DFT results

Calculations on Ti3ScN5 (space group Cm) with DFT-HSE06 yield a calculated bandgap energy of 2.06 eV. In the lab, CaBi3 (phase not stated) shows a band gap of 0 eV (a metal, no gap). With DFT-r2SCAN, we obtain for CaBi3 (space group Pmma) a calculated bandgap energy of 0.00 eV. Calculations on Mg2La3SbO9 (space group P1) with DFT-HSE06 yield a calculated bandgap energy of 4.92 eV. Calculations on WBO4 (space group I41/amd) with DFT-PBEsol yield a calculated bandgap energy of 0.00 eV.